Calculated properties

Compound	System	Theory	Remark	Result
reaction Ir(EtCp)(cod)* → Ir(cyclo[C(CHCH3)CHCHCHCH])(cod)* + H* on Ir(211) precovered with 1.1 (EtCp) per nm²	1.82 nm² cell, cod: 1,5-cyclooctadiene	RPBE//rev-vdW-DF2	the layer rearranges into a higher form than its reference, and a lower one may exist; an adsorbate's ring lies on the surface, and has nearly left its metal; the search may have missed a lower arrangement of the layer; the reactant is unbound in this method, so this means little	activation barrier from the adsorbed reactant 0.77 eV
reaction Ru(C2H5)Cp(CO)2* → Ru(C2H5)(CO)2* + (Cp)* on Ru(10-15) precovered with 11.8 H per nm²	1.69 nm² cell	optB88-vdW//rev-vdW-DF2	the same calculation in rev-vdW-DF2 missed its lab check on clean surfaces' barriers; the barrier may be too high, as the path starts above the reactants' lowest state; DFT didn't follow the whole path	activation barrier from the adsorbed reactant 1.08 eV; energy of the transition state relative to the gas-phase reactant -0.82 eV
CH2(ads) → CH(ads) + H(ads) on the Rh(100) surface	-	rev-vdW-DF2	this method missed its lab check	activation barrier from the adsorbed reactant 0.02 eV
breakdown of Mo(CH2CHCHCH2)(CH2CHCCH2) already adsorbed on molybdenum (110) into Mo(CH2CHCHCH2)* and CH2CHCCH2*	-	optB88-vdW//rev-vdW-DF2	the same calculation in rev-vdW-DF2 missed its lab check	activation barrier from the adsorbed reactant 0.63 eV